We ran HSE on sodium substituting for gallium in ordered Ga0.5Al0.5Sb (P-4m2, #115) (an ordered alloy) and found that its nearest-neighbour Na–Sb distance, charge state 0 is 2.88 Å, its displacement of Na from the lattice site in charge state 0 is 0.46 Å, its nearest-neighbour Na–Sb distance, charge state -1 is 2.86 Å and its displacement of Na from the lattice site in charge state -1 is 0.44 Å.